DFT results

magnesium oxide [Fm-3m], Ga_Mg-H_i associate, charge -1, spin 1/2, about C3v symmetry, nucleus: Mg with 6 O at 2.01 to 2.12 Å, 4.29 Å from the atom with the most spin, mean of 3 alike / DD-PBE0 on HSE06 geometries (remark: this charge is never the stable one) / quadrupole coupling eQVzz/h of ²⁵Mg -4.93 MHz / net spin on the atom (in its Voronoi cell) 0.009 electrons